{"formula": "hexagonal Ta4AlC3 (0001) contact to orthorhombic Bi2GeO5 (100)", "xc": "r2SCAN+rVV10 with HSE06 band edges", "remark": "this method failed a lab check: a barrier's change between two metals on one substrate", "n-type Schottky barrier [eV]": 1.29, "p-type Schottky barrier [eV]": 2.25}
{"formula": "2D heterostructure MoS2/PtTe2", "xc": "r2SCAN+rVV10 with HSE06 band edges", "Ec(MoS2) - Ec(PtTe2) [eV]": -0.178}
{"formula": "monolayer WSe2 on an Ir (110) electrode", "xc": "r2SCAN+rVV10 with HSE06 band edges", "remark": "this method failed a lab check: a barrier's change between two contacts, against spectra", "n-type Schottky barrier [eV]": 0.947, "p-type Schottky barrier [eV]": 0.802}
{"formula": "rock-salt NaI (110) on orthorhombic Sr2PdO3 (001)", "xc": "r2SCAN+rVV10 with HSE06 band edges", "Ev(NaI) - Ev(Sr2PdO3) [eV]": -1.13, "Ec(NaI) - Ec(Sr2PdO3) [eV]": 1.31}
{"formula": "monolayer HfS2 on Al(100)", "xc": "r2SCAN+rVV10", "unrelaxed separation energy per unit area [J m-2]": 0.407, "equilibrium interlayer distance deq [Å]": 2.96, "contact work function [eV]": 4.38, "sheet-induced vacuum level shift [eV]": 0.755}
{"formula": "P-1 CaGe2O5(100) on R-3m YOF(0001)", "xc": "r2SCAN+rVV10 with HSE06 band edges", "Ev(CaGe2O5) - Ev(YOF) [eV]": -0.663, "Ec(CaGe2O5) - Ec(YOF) [eV]": -2.65}
{"formula": "W (110)/rhombohedral trifluoride-type AlF3 (01−12) interface", "xc": "r2SCAN+rVV10", "remark": "this method failed a lab check: a work of adhesion's change between two substrates", "W_sep [J m-2]": 0.590, "Wad (capped at 2γ_metal) [J m-2]": 0.586, "Young–Dupré contact angle [deg]": 148}
{"formula": "tetragonal Rb2CaH4 (001) covered by fcc Ag (100)", "xc": "r2SCAN+rVV10", "remark": "this method failed a lab check: work of separation", "W_sep [J m-2]": 0.455}